Simulation summary

V3PtN (Pm-3m, cubic); DFT (PBEsol); formation energy -0.9 eV per atom
CoPt2Al4 (R-3m, rhombohedral); hybrid DFT (HSE06); formation energy -1.0 eV per atom
B3P2Sb (P-4m2, tetragonal); PET-MAD-S 1.6+D3(BJ) (machine-learned potential); formation energy -0.1 eV per atom
VMn2Al (Fm-3m, cubic); AM05 (remark: doubtful); formation energy -0.3 eV per atom